Computed values

| Crystal | Case | Method | Remark | Mean initial-state Ga 1s binding-energy shift (of the 11 bonded to 4 O, relative to the mean of all) [eV] |
|---|---|---|---|---|
| amorphous 2:1:3 indium-gallium-zinc oxide | 12 Ga atoms, pristine, quenched model 7 | DFT (r2SCAN) | not checked against measurements; a learned potential made the glass | -0.02 |